Calculated properties

Q: What does r²SCAN+rVV10 give for a full inhibitor layer of aniline (bound by aniline + OH* → C6H6N* + H2O) on amorphous SiO2 with 4.1 OH per 100 Å² of surface (3.4 molecules per nm² in a 1.45 nm² surface cell) (remark: one patch of a glass that a learned potential made; the full layer is unfavourable at 200 °C and 100 Pa; the slab has a lower form; this layer may not form)?
A: The mean d(N-Si) of the bonds to the surface is 1.70 Å, the mean net Bader charge of the largest adsorbed fragment per molecule is -0.78 e and the change in surface dipole moment per simulation cell from the uninhibited surface (positive when its positive end faces outward) is 0.44 e Å.

Task: estimate the r²SCAN+rVV10 result for the reaction O-H* + Ru(tmm)(CO)3 → O-Ru(CO)3(tmm·H)* (Ru(tmm)(CO)3 = tricarbonyl(trimethylenemethane)ruthenium) at a full inhibitor layer of (dimethylamino)trimethylsilane (bound by SiMe3(NMe2) + H* → SiC3H9* + C2H7N; 3.4 per nm²), less one molecule per cell, on amorphous InGaZnO4 with 6.9 OH per 100 Å² of surface (surface cell area 1.16 nm²) (remark: not checked against measurements; from a constrained structure, not a true saddle; one patch of a glass that a learned potential made; the slab has a lower form; the true top may be higher).
Answer: ΔETS (vs. separated reactants) 1.25 eV, Ea from the adsorbed state 1.86 eV and change in transition-state energy on inhibition, inhibited minus uninhibited, most favourable site on each surface 0.96 eV